Simulation summary

tetragonal HgW5Ta2Ti (No. 129)
functional: DFT (r2SCAN)
volumetric mass density: 16.72 g/cc
decomposition energy ΔEd (compound minus competing phases): 29 meV per atom
energy of cohesion: 6.85 eV/atom
N(EF): 0.46 per eV per atom

double perovskite RuLa2LiO6(011) surface
functional: DFT (r2SCAN)
ionization potential (IP): 4.43 eV

Cd3S2Cl2 (R-3m)
functional: r2SCAN+rVV10
volumetric mass density: 5.10 g/cc
decomposition energy ΔEd (compound minus competing phases): 24 meV per atom
energy of cohesion: 2.86 eV/atom

tetragonal Cu7Pt12Pd12Ir(111) surface (No. 123)
functional: DFT (r2SCAN)
E_ads of NH3 (r2SCAN): -1.58 eV
r2SCAN adsorption energy difference (H2O minus NH3): 0.83 eV

tetragonal PdHfLi (No. 129)
functional: DFT (r2SCAN)
cell volume per atom: 17.1 A^3/atom

Ti4W8Au3 (I4mm)
functional: DFT (r2SCAN)
E_form: -0.20 eV/atom

orthorhombic Cu2BaTe2 (No. 62)
functional: r2SCAN+rVV10
calculated E_gap: 0.74 eV

trigonal GeSi11C12 (No. 157)
functional: HSE06+D3
calculated E_gap: 2.99 eV

orthorhombic AlBa2PS2 (No. 62)
functional: hybrid DFT (HSE06)
calculated smallest direct gap: 2.02 eV
volumetric mass density: 4.03 g/cc

hexagonal CuBaSi(10-13) surface (No. 194)
functional: DFT (r2SCAN)
γ_surf: 0.64 J/m2

rhombohedral Fe7Zr4Si (No. 166)
functional: DFT (r2SCAN)
E_form: -0.30 eV/atom

orthorhombic WIn2O6(013) surface (No. 19)
functional: DFT (r2SCAN)
γ_surf: 1.24 J/m2

Ti3SiC2 (P63/mmc)
functional: DFT (r2SCAN)
volumetric mass density: 4.51 g/cc
decomposition energy ΔEd (compound minus competing phases): -9 meV per atom
energy of cohesion: 6.59 eV/atom
N(EF): 0.36 per eV per atom
measured: density = 4.52 g/cm³ (theoretical density from lattice parameters)

LiNiO2 (C2/m)
functional: r2SCAN+U
magnetic moment: 0.00 μB per atom

monoclinic CaSrKNF2(001) surface (No. 11)
functional: DFT (r2SCAN)
γ_surf: 0.53 J/m2

La3AlBr3 (Pm-3m)
functional: r2SCAN+rVV10
modulus of rigidity (G): 25 GPa
Young's modulus (Y): 64 GPa

Pd2ZnSi (P21/m)
functional: DFT (r2SCAN)
cell volume per atom: 14.9 A^3/atom

CsAlTe2 (C2/c)
functional: DFT (r2SCAN)
volumetric mass density: 4.09 g/cc
decomposition energy ΔEd (compound minus competing phases): -98 meV per atom
energy of cohesion: 3.22 eV/atom

trigonal WLa2O6 (No. 147)
functional: r2SCAN+U
decomposition energy ΔEd (compound minus competing phases): -46 meV per atom

orthorhombic vanadium disilicide (No. 63)
functional: DFT (r2SCAN)
maximum local magnetic moment: 0.73 μ_B
μ0M: 0.00 T
spin polarization ratio at the Fermi energy (absolute value): 0.00 %
energy by which FM order is favored over the best competing order: -19 meV per magnetic atom

rhombohedral TlO2H(01-18) surface (No. 160)
functional: r2SCAN+rVV10
remark: may be polar
γ_surf: 0.79 J/m2

Cd2PI (I-42d)
functional: the study of doping limits (r2SCAN, against HSE06's band edges)
p-type pinning energy relative to the VBM: 0.73 eV
n-type doping limit (E_CBM − EF): 0.02 eV
lower of the two doping limits, each measured into the gap from its band edge: 0.02 eV

cubic WRbO3(210) surface (No. 221)
functional: r2SCAN+rVV10
vacuum work function: 2.54 eV

cubic ZnBi2S4 (No. 227)
functional: DFT (r2SCAN)
volumetric mass density: 5.80 g/cc
decomposition energy ΔEd (compound minus competing phases): 83 meV per atom
energy of cohesion: 3.05 eV/atom

monoclinic Pd4Hf3As4(100) surface (No. 6)
functional: DFT (r2SCAN)
remark: on the first side of (100), S next to Hf, H to As
ΔE‡_diss(H2S*, r²SCAN): 0.11 eV
EFS(H2S dissociation, adjacent fragments, r²SCAN): -1.49 eV
ETS for H2S dissociation in r2SCAN: -1.05 eV

monoclinic Mo8Ni7LiO32 (No. 3)
functional: DFT (r2SCAN)
calculated E_gap: 0.00 eV

orthorhombic W2NbB(101) surface (No. 63)
functional: DFT (r2SCAN)
vacuum work function: 4.67 eV

La17GdO24Cl6 (P1)
functional: DFT (r2SCAN)
bulk elastic modulus: 58 GPa

Hf2Os4AlSb (P4/mmm)
functional: hybrid DFT (HSE06)
calculated smallest direct gap: 1.28 eV
bandgap calculated with spin–orbit coupling (SOC): 0.74 eV

hexagonal Ir3Ni2La (No. 191)
functional: DFT (r2SCAN)
cell volume per atom: 16.2 A^3/atom

triclinic GaBiCs2GeSe3 (No. 2)
functional: DFT-PBEsol
cell volume per atom: 35.0 A^3/atom

orthorhombic VSe5 (No. 63)
functional: r2SCAN+rVV10
magnetic moment: 0.00 μB per atom